Calculated properties

compound  case  method  remark  result
amorphous SiO2 with 1.4 × 10¹⁴ free OH groups/cm²  etch step (*O)2SiF2 + HF(g) + H2O(g) → (*O)SiF3 + *OH + H2O(g) (HF breaking the Si-O back bond, with H2O as the proton's relay; once the site has reacted with 1 HF), attack on the 1.60 Å bond of the Si with pre-reaction bonds to F (1.58, 1.58 Å) and O (1.59, 1.60 Å), in a cell of 1.45 nm²  r2SCAN+rVV10  this method missed its lab check on barriers; a better way to the gas may need less; a higher saddle may lie on the way; one patch of a glass that a learned potential made; one site of one small amorphous model; the saddle covers only a later part of the step; the saddle may be that of another motion; the surface is metastable, as it has a lower form  overall activation barrier including desorption (largest uphill energy difference from any state to a later one) 1.21 eV
phosphorus ingress at the (111) face of molybdenum  1.9 P·nm⁻², most stable surface site → most stable 2.15–4.3 Å subsurface site  BEEF-vdW on rescaled rev-vdW-DF2 geometries  not checked against measurements; run without spin, though it may be magnetic; the saddle leads to a state with a displaced host atom  Ea (overall, without ZPE) 5.62 eV